{"compound": "manganese–iron neutral-atom pair in isolation", "system": "collision: head-on, energy: CM frame, electronic state: lowest found", "method": "scalar-relativistic r2SCAN", "remark": "not checked against measurements", "minimum internuclear distance at a collision energy of 1000 eV [Å]": 0.512, "minimum internuclear distance at a collision energy of 3000 eV [Å]": 0.3548}
{"compound": "otherwise H-terminated 4H-SiC(0001) with bilayer steps", "system": "reaction SiH2Cl* + H* → SiH2* + HCl(g) (elimination from an adsorbed fragment; the group's Cl leaves with the other site's H) at an atom of a step's edge and the lower terrace's nearest (C-SiH2Cl and Si-H), slab model with a 2.62 nm² lateral cell", "method": "ωB97M-V//r2SCAN+rVV10", "remark": "not checked against measurements; the reference surface relaxed to a lower form", "forward activation energy [eV]": 2.78, "reverse activation energy from the adsorbed products [eV]": 1.25}
{"compound": "dissociative electron attachment to gas-phase VO(NH₂) forming NH₂⁻ and VO", "method": "CCSD(T)//ωB97X-D3(BJ)", "remark": "not checked against measurements; some of this molecule's thresholds have a large triples correction", "thermochemical threshold at 0 K [eV]": 2.68}
{"compound": "layered hexagonal (held flat) Al0.75Sc0.25N with B on 8.33% of the cation sites", "system": "clamped to the wurtzite phase's (0001) plane at -2% biaxial strain, one quasi-random Al32Sc12B4N48 cell", "method": "r2SCAN+rVV10", "remark": "not checked against measurements", "relative energy with respect to the wurtzite film [meV per formula unit]": 293.7}